Q: What does r2SCAN give for ordered AlP0.875As0.125 (space group F-43m)?
A: The electron effective mass m* is 0.31 m_e.

Q: What does LDA give for Au1 In1 Pd2 (space group P4mm)?
A: The calculated band gap is 0.00 eV.

Q: What does HSE06 give for As2 Cd1 (space group I4122) (uniaxially strained by -0.8% along [001]) (remark: without LO-TO splitting)?
A: The highest-frequency Γ mode without LO–TO splitting is 265 cm^-1.

Task: estimate the PET-OMAD-S (machine-learned potential) result for hexagonal diamond (C) (remark: without LO-TO splitting).
Answer: highest-frequency Γ mode without LO–TO splitting 1281 cm^-1
In experiments on C (diamond, Fd-3m), the highest zone-centre phonon is 1332.3 cm⁻¹ (Raman).